First-principles data

Within HSE, the (11-20) surface of AlB2 in P6/mmm (9.0 Å film) is found to have an average DOS within approximately ±0.2 eV of the Fermi level of 0.165 states/eV per atom.
Within HSE, the (010) surface plane of SrMgAu in Pnma, no. 62 (d_slab = 4.5 Å) (remark: doubtful: it includes the strain energy of another functional's geometry) is found to have a γ_surf of 0.59 J/m².